Compound & Space group & Case & Functional & Remark & Computed E$_{LUMO}$ − E$_{HOMO}$ [eV] \\
\hline
PbZnSSe & No. 156 & Al-for-Pb substitution (3-fold site), 25% Al substitution & PBE+D3(BJ) & - & 0.000 \\
Sn$_{3}$Si$_{4}$Ge$_{7}$ & No. 160 & C-for-Ge substitution (site 2 of 7), 14.3% C substitution & PBE & - & 0.000 \\
Ni$_{4}$TiGeO$_{8}$ & No. 216 & N-for-O substitution (next to 1 Ge), 12.5% N substitution & PBEsol & not the ground state & 0.000 \\
chalcopyrite copper indium selenide & No. 122 & Si-for-In substitution, 25% Si substitution & optB88-vdW & - & 0.000 \\